Computed values

With r²SCAN+rVV10, we obtain for KSn2Se4 (space group Cm) a ρ_calc of 4.35 g/cm3, an energy above the convex hull of competing phases of 17 meV/atom and a cohesive energy of 3.37 eV atom⁻¹. When KSn2Se4 (monoclinic) is measured, the density is 4.38 g/cm³ (single crystal, calculated from X-ray cell). With r2SCAN meta-GGA, we obtain for SrLaPt2Si2 (space group P-6m2, hexagonal) a ρ_calc of 8.17 g/cm3, an energy above the convex hull of competing phases of 84 meV/atom, a cohesive energy of 5.49 eV atom⁻¹ and a total density of states (TDOS) at E_F of 0.70 per eV per atom.